Calculated properties

Calculations on AlMe3 adsorbed on α-quartz SiO2(0001) with 9.7 F per nm² (coverage 0.70 per nm², intact) with r²SCAN+rVV10 (remark: not checked against measurements; at best metastable, as a reacted form is lower in r2SCAN+rVV10) yield an adsorption energy relative to ½ Al2Me6 of 0.10 eV.
With r²SCAN+rVV10 on rescaled rev-vdW-DF2 geometries, we obtain for the hydrogen atom adsorbed on the Al/Ni termination of NiAl(110) (1.4 H atoms/nm², most stable site) (remark: the same calculation in rev-vdW-DF2 missed its lab check on pure metals) a ΔE_H = E(H*) − E(*) − ½ E(H2, gas) of -0.47 eV.
Calculations on AlCl3 adsorbate on a fluorinated m-HfO2(-111) slab, 18.3 F atoms/nm² (coverage 0.76 per nm², intact) with RPBE-D3//r²SCAN+rVV10 (remark: not checked against measurements; the surface is metastable, as it has a lower form; a bond of the surface opens) yield an adsorption energy with respect to 1/2 Al2Cl6(g) of -0.65 eV.
Calculations on atomic B on the Cu(111) surface (2.0 B atoms/nm², most stable site) with RPBE on rescaled rev-vdW-DF2 geometries (remark: the same calculation in rev-vdW-DF2 missed its lab check on pure metals) yield an energy change on dissociating gaseous BH3 into one B adatom and 3/2 H2(g) (negative if energy is released) of 1.21 eV.
Calculations on AlCl3 adsorbed on GaN(0001), with H on three in four of the top Ga atoms (coverage 0.95 per nm², intact) with HSE06-D3//r²SCAN+rVV10 (remark: not checked against measurements; partly dissociated, with a bond stretched by over 18%; the slab has an unscreened polarization field; a bond of the surface opens) yield an adsorption energy with respect to 1/2 Al2Cl6(g) of -1.86 eV.
With rev-vdW-DF2 on r²SCAN+rVV10 geometries, we obtain for one HCl molecule on free-standing monolayer h-BN with a triangular nine-atom hole (six B and three N) whose 9 rim atoms each carry one H (remark: r2SCAN+rVV10 missed its lab check on the few such cases measured; the molecule can also react with the sheet) a physical adsorption energy (negative = energetically favorable) of -0.450 eV.
With RPBE-D3//r²SCAN+rVV10, we obtain for AlMe2Cl adsorbed on bare β-Ga2O3(010) (coverage 0.73 per nm², intact) (remark: not checked against measurements; the surface is metastable, as it has a lower form; at best metastable, as a reacted form is lower in r2SCAN+rVV10) an adsorption energy relative to ½ [AlMe2Cl]2 of -1.71 eV.
Calculations on one N2 molecule on free-standing graphene with a divacancy whose 4 rim atoms are replaced by O with HSE06-D3(BJ) on r²SCAN+rVV10 geometries (remark: r2SCAN+rVV10 missed its lab check on the few such cases measured) yield a physical adsorption energy (negative = energetically favorable) of -0.131 eV.
Calculations on adsorbed AlCl3 on a hydroxylated α-Al2O3(0001) slab with 5.1 terminal OH and 5.1 bridging OH per square nanometre (coverage 0.73 per nm², intact) with rev-vdW-DF2//r²SCAN+rVV10 (remark: not checked against measurements; a bond of the surface opens) yield an adsorption energy with respect to 1/2 Al2Cl6(g) of -1.74 eV.
Calculations on TMA on the clean Ru(0001) surface (coverage 0.99 per nm², intact) with r²SCAN+rVV10 (remark: this method missed its lab check; at best metastable, as a reacted form is lower in r2SCAN+rVV10) yield an adsorption energy relative to ½ Al2Me6 of -1.73 eV.
With HSE06-D3(BJ)//r²SCAN+rVV10, we obtain for the reaction GaCH3(g) → GaCH3* (adsorption of a growth species) on clean Si(001)-2×1, with its top layer of As (2.36 nm² cell) (remark: not checked against measurements; a bond of the slab itself opens) an adsorption energy (negative if bound) of -2.37 eV.
With rev-vdW-DF2, we obtain for an adsorbed N atom on TaSi2(10-12) with Si termination (1.0 N atoms/nm², most stable site) (remark: this method missed its lab check on pure metals) an energy change on dissociating gaseous NH3 into one N adatom and 3/2 H2(g) (negative if energy is released) of -0.56 eV.
Calculations on AlCl3 adsorbed on AlN(10-10), with one F on each top Al and one H on each top N (coverage 1.08 per nm², intact) with RPBE-D3//r²SCAN+rVV10 (remark: not checked against measurements) yield an adsorption energy with respect to 1/2 Al2Cl6(g) of -0.53 eV.
With r²SCAN+rVV10, we obtain for the reaction P2(g) → P2* (adsorption of a growth species) on clean Ge(001)-2×1 (2.56 nm² cell) (remark: not checked against measurements) an energy change on adsorption ΔE of -2.56 eV.
Calculations on atomic F on the Si-terminated C54-TiSi2(111) surface (axes a < b < c, 1.5 F atoms/nm², most stable site) with r²SCAN+rVV10 on rescaled rev-vdW-DF2 geometries (remark: the same calculation in rev-vdW-DF2 missed its lab check on pure metals; the clean surface is partly reconstructed) yield an adsorption energy (F taken from gaseous HF minus ½ H2, negative if exothermic) of -1.25 eV.
Calculations on fluorinated wz-ZnO(10-10) (11.9 F/nm²) with adsorbed AlCl3 (coverage 0.75 per nm², intact) with RPBE-D3//r²SCAN+rVV10 (remark: not checked against measurements; the surface is metastable, as it has a lower form; at best metastable, as a reacted form is lower in r2SCAN+rVV10; a bond of the surface opens) yield an adsorption energy with respect to 1/2 Al2Cl6(g) of -0.56 eV.